DFT results

We ran PBEsol on HSE06 geometries on Tc on the Al site (TcAl) in w-AlN (charge +2, spin 1, about C3v symmetry, nucleus: Al with 4 N at 1.87 to 1.96 Å, 3.19 Å from the atom with the most spin, mean of 3 alike) and found that its ²⁷Al quadrupolar coupling constant is 6.77 MHz and its atomic spin population (Voronoi partitioning) is 0.013 electrons.